We ran r2SCAN meta-GGA on the ZrAl3-type Pd3In(114) surface [I4/mmm] and found that its surface formation energy is 1.3 J/m^2.
When the tetragonal Co3 Ga4 Mn1(103) surface [P4/mmm] is calculated with r2SCAN meta-GGA, the surface formation energy is 1.6 J/m^2.
We ran r2SCAN meta-GGA on the orthorhombic Al1 B2 Fe2(111) surface [Cmmm] and found that its surface formation energy is 2.3 J/m^2.
We ran r2SCAN+rVV10 on the tetragonal Bi1 O1 S1(102) surface [I4/mmm] and found that its surface formation energy is 0.7 J/m^2.
When the monoclinic Cu2 S1 Se3 Si1 Zn1(111) surface [Cm] is calculated with r2SCAN+rVV10, the surface formation energy is 0.6 J/m^2.
When the monoclinic Al2 Cu2 S1 Se3(101) surface [C2] is calculated with r2SCAN+rVV10, the surface formation energy is 0.7 J/m^2.
We ran r2SCAN meta-GGA on the 2H delafossite YCuO2(10-10) surface and found that its surface formation energy is 0.9 J/m^2.
We ran r2SCAN meta-GGA on the orthorhombic Bi2 O6 W1(111) surface [Aea2] and found that its surface formation energy is 0.7 J/m^2.
We ran r2SCAN meta-GGA on the monoclinic Br4 Ca1(201) surface [C2/m] and found that its surface formation energy is 0.1 J/m^2.
When the tetragonal In1 La1 O1(101) surface [P4/nmm] is calculated with r2SCAN meta-GGA, the surface formation energy is 0.6 J/m^2.
We ran r2SCAN meta-GGA on the (02-21) surface of V3Mn3Si2 [R32] and found that its surface formation energy is 2.3 J/m^2.
When the monoclinic Ca2 O5 U1(21-1) surface [P21/c] is calculated with r2SCAN meta-GGA, the surface formation energy is 0.7 J/m^2.